Computed values

rev-vdW-DF2 predicts that adsorbed CH3NCH2 on Pt(111) has a shortest bond from adsorbate C to surface Pt of 2.05 Å, a shortest bond from adsorbate N to surface Pt of 2.09 Å, a C-H bond length within the adsorbate of 1.10 Å and a longest C-N bond length within the adsorbate of 1.47 Å.
r2SCAN+rVV10 gives a surface Al atom (bonded to 3 N, and to N of the adsorbate; level with the adsorbate-free surface's top heavy atom) beside intact adsorbed Hf(NMe2)4 on clean (10-10)-oriented AlN surface (surface concentration Γ = 0.59 nm⁻²) (remark: partly dissociated, with a bond stretched by over 18%) a shortest bond length Al-N of 1.87 Å, a longest bond length Al-N of 1.90 Å and a bond length Al-N (to the adsorbate) of 1.93 Å.
PBEsol (partly with r2SCAN force constants) + T-matrix and Boltzmann transport predicts that Ge on Zn's site in ZnTe (space group F-43m) (neutral, 1e20 defects/cm³) (remark: the same calculation in r2SCAN missed its lab check; from a small supercell, whose images affect the defect strongly) has a reduction of the lattice thermal conductivity at 300 K of 67 % and an added thermal resistivity at 300 K of 93 m K/kW.
PBEsol on r2SCAN geometries predicts that interstitial Hf in amorphous Ti35Al15N50 (initial guess: largest voids, structure relaxed, mean across sites) (remark: the same calculation in r2SCAN missed its lab check; a learned potential made the glass; other atoms move most in some hops; single hops understate the barrier to diffusion) has a barrier of the easiest single hop of 1.90 eV.
ωB97X-D3(BJ) predicts that the gas-phase TS for protolytic formation of Ta(CH3)(OH)2Cl2 from Ta(CH3)2(OH)Cl2 and H2O with release of CH4 (singlet pathway) has a magnitude of the imaginary frequency of 1316 cm-1, a Ta-H distance (additional bond between the two reactants) of 2.06 Å, a Ta-H Mayer bond order (additional bond between the two reactants) of 0.14 and a total Hirshfeld charge on the first reactant's atoms of 0.00 e.
r2SCAN on r2SCAN+rVV10 geometries gives the reaction Si-O + CH3OH → Si-OCH3 + H-O of one molecule with one Si-O bond in a-SiOCN containing 11 at.% H (Si40O40N18C10H14 cell) (minimum from a search over such bonds) (remark: barely checked against measurements; the glass is a bond-switching model; probably about 0.2 eV too low, to judge by coupled cluster on molecules) a transition-state energy (relative to the free gas and the empty glass) of 0.39 eV.
HSE06-D3(BJ)//r2SCAN+rVV10 with a CCSD(T) cluster correction predicts that the etch step (*N)2(*NH)Ge(NH2) + HCl(g) → (*N)2(*NH)GeCl + NH3(g) (HCl replacing NH2; Ge in place of the reacting Si atom) on β-Si3N4(0001) (NH2: 6.0 nm⁻², NH: 6.0 nm⁻²) (1.50 nm² supercell) (remark: r2SCAN+rVV10 missed its lab check on barriers; a higher saddle may lie on the way; a proton is already shared or passed in the adsorbed state; the saddle covers only a later part of the step) has an activation barrier (from the adsorbed state) of 1.42 eV and an overall barrier (largest rise from any state to a later one, desorption included) of 1.42 eV.
PBEsol on r2SCAN geometries gives Ru on Mo's site in Mo3Al (space group Pm-3n) (remark: not checked against measurements) a solution energy (against bulk Ru and bulk Mo) of 0.19 eV.